Simulation summary

| compound | case | functional | remark | segregation energy relative to the film centre, negative if favourable [eV per Nd] |
|---|---|---|---|---|
| a free-standing (001) film of 6 cation layers cut from monoclinic (P21/c) Hf0.5Zr0.5O2 | Hf and Zr in alternate planes, 2×1 cell, bare, doped with 2 Nd for Hf and 1 O vacancy per 53 Å² cell, dopants in the second cation layer at the face with the lower vacuum level before doping | LDA on r2SCAN+rVV10 geometries | the same calculation in r2SCAN+rVV10 missed its lab check; the doped film is only metastable; includes a move of the O vacancy to the surface | 0.039 |